2L MoSSe (SMoSe–SeMoS, AbA BcB stacking), 8 GPa out-of-plane compression, bottom-to-top site notation, anions capitalized by optB86b-vdW (remark: not checked against measurements; sensitive to the choice of valence shells) -> interlayer spacing between the facing atomic planes 2.697 Å
parallel bilayer of CdI₂-type ZnCl₂ on PtS₂, strained to a common lattice, AbC AbC stacked, site order bottom to top, uppercase = anion, coherently strained layers by rev-vdW-DF2 (remark: not checked against measurements) -> interlayer spacing between the facing atomic planes 3.007 Å, electrostatic potential step (vacuum above minus below) 211.1 mV, interlayer shear mode of rigid layers 18.2 cm-1, interlayer breathing mode of rigid layers 31.7 cm-1
bilayer of H-MoSTe (S-Mo-Te from the bottom) in AbA CaC stacking, anion positions in capital letters, lowest atomic plane first by r²SCAN+rVV10 (remark: rough, as the gap is nearly or fully closed) -> interlayer spacing between the facing atomic planes 3.368 Å, interlayer shear mode of rigid layers 14.3 cm-1, interlayer breathing mode of rigid layers 28.7 cm-1
Te-In-In-Se-Se-In-In-Te (bottom to top) In₂SeTe bilayer of GaSe-type layers in AbbA BccB stacking, anion positions in capital letters, lowest atomic plane first by r²SCAN+rVV10 (remark: not checked against measurements) -> interlayer spacing between the facing atomic planes 3.040 Å, electrostatic potential step (vacuum above minus below) 24.7 mV, interlayer shear mode of rigid layers 13.5 cm-1, interlayer breathing mode of rigid layers 22.0 cm-1, mean electrostatic potential at the upper layer's atoms minus the lower's 22.9 mV, electron transfer from the lower layer to the upper -0.11 ×10¹² cm⁻²
antiparallel bilayer CdI₂-type ZnCl₂ on GaS, AbbA BaC stacking, site order bottom to top, uppercase = anion, coherently strained layers by r²SCAN+rVV10 (remark: not checked against measurements) -> interlayer spacing between the facing atomic planes 3.168 Å, electrostatic potential step (vacuum above minus below) 72.0 mV, interlayer shear mode of rigid layers 16.5 cm-1, interlayer breathing mode of rigid layers 33.6 cm-1, electron transfer from the lower layer to the upper -1.81 ×10¹² cm⁻²
bilayer of WSiGeN4 (N-Si-N-W-N-Ge-N from the bottom) in AbBcBbA BaAcAaB stacking, anion positions in capital letters, lowest atomic plane first by rev-vdW-DF2 (remark: not checked against measurements) -> interlayer spacing between the facing atomic planes 2.843 Å, electrostatic potential step (vacuum above minus below) -1079.2 mV, interlayer shear mode of rigid layers 19.4 cm-1, interlayer breathing mode of rigid layers 26.9 cm-1
two-layer stack of CdI₂-type ZnBr₂ atop ZrS₂ in antiparallel AbC AcB order, site order bottom to top, uppercase = anion, coherently strained layers by LDA (remark: not checked against measurements) -> interlayer spacing between the facing atomic planes 2.958 Å, electrostatic potential step (vacuum above minus below) 165.7 mV, interlayer shear mode of rigid layers 17.6 cm-1, interlayer breathing mode of rigid layers 36.4 cm-1
ZrSSe on SnS₂ with the S plane at the interface (S-Zr-Se upward), AbC AbC stacking, site order bottom to top, uppercase = anion, coherently strained layers by optB86b-vdW (remark: not checked against measurements; sensitive to the choice of valence shells) -> interlayer spacing between the facing atomic planes 2.919 Å